PBEsol on r2SCAN+rVV10 geometries gives a freestanding ZrO₂ membrane with (111) faces and 4 cation layers, derived from the polar oIII polymorph (Pca2_1) (polar axis: c, cell area: 46 Å², adsorbed H₂O: 4 per face, H⁺ moved from positive to negative face: 1) (remark: not checked against measurements) an E_surf (mean of both faces, relative to the crystal and free H2O at 0 K) of -0.40 J/m^2, an energy with respect to the bulk monoclinic (P21/c) phase and isolated H₂O at 0 K of -89.9 meV per cation, an E(parent bulk) − E(monoclinic P21/c bulk) of 52.3 meV per cation and a ΔE_ads per cell for H₂O on the clean film (negative for exothermic adsorption) of -9.481 eV.
HSE06 on r2SCAN+rVV10 geometries predicts that an unsupported 3-cation-layer HfO₂ (110) slab cleaved from the monoclinic P21/c phase (before adsorption) (remark: not checked against measurements; it may have no barrier to the lower form; only metastable) has an E_surf (mean of both faces) of 1.85 J/m^2, a total energy relative to the bulk m-phase (P21/c) of 1457.2 meV per cation and an unsigned vacuum potential jump ΔV_vac between opposite faces of 0.12 eV.
r2SCAN+rVV10 predicts that a free-standing (101) film of 5 cation layers cut from tetragonal (P42/nmc) Hf0.5Zr0.5O2 (indexed on a 3.6 × 3.6 × 5.2 Å cell, Hf and Zr in alternate planes, with 4 H2O taken up on each face per 45 Å² cell) (remark: this method missed its lab check; it may have no barrier to the lower form; only metastable) has an E_surf (mean of both faces, relative to the crystal and free H2O at 0 K) of -0.29 J/m^2 and a total-energy change on adsorption per H₂O added to the pristine slab (negative if stabilizing) of -1.264 eV.